Calculations on BaSr2TeSe2 (No. 9) with r²SCAN (remark: doubtful) yield a mean electron mass of 0.40 electron masses.
Calculations on GdInO3 (No. 164) (m/n superlattice, m = 2, n = 2) with r²SCAN yield a mean electron mass of 0.31 electron masses.
With TM, we obtain for zinc-blende ZnS (F-43m) a mean electron mass of 0.18 electron masses. In the lab, it shows an electron mass of 0.3 m_e (zincblende, 298 K).
Calculations on SrLiCuO2 (No. 74) (m/n superlattice, m = 1, n = 1) with GGA-PBEsol (remark: doubtful: two programs disagree under PBEsol) yield a mean electron mass of 1.04 electron masses.